Simulation summary

With r2SCAN+rVV10, we obtain for the (001) facet of Nd$_2$Ti$_2$O$_5$Se$_2$ (I4/mmm) (remark: 4f levels left out) an ionization potential of 6.5 eV.